Simulation summary

r2SCAN+rVV10 on rescaled PBEsol geometries gives N atom adsorption on the (111) surface of Al [Fm3̄m] (unreconstructed, with the B step (close-packed, with a triangular microfacet), on the vicinal (332) surface with terraces 13.1 Å wide, one N per 8.5 Å of step, with N at the step, in an fcc hollow, bonded to 2 Al of the step's edge and 1 Al of the terrace) (remark: not checked against measurements) a relative energy ΔE with respect to the most favorable terrace site of -0.07 eV.